ZnF2(110) facet, vacancy left by removing a top Zn atom (originally bonded to 5 F) and 2 F, lateral cell area of 1.65 nm² / HSE06-D3(BJ)//r²SCAN+rVV10 (remark: not checked against measurements) / change in energy once the other metal atoms can change sites: -0.65 eV